Computed values

With HSE06 hybrid DFT, we obtain for a (10-10)-oriented YScSe2 surface (P-3m1, #164) (thickness t = 9.9 Å) a vacuum work function of 3.36 eV.
With TM, we obtain for Ga_Ge in Ti2GeN (R-3m, #166) (substituted fraction x = 1/7) (remark: doubtful: it includes the strain energy of another functional's geometry) a ΔE_sub of -0.08 eV.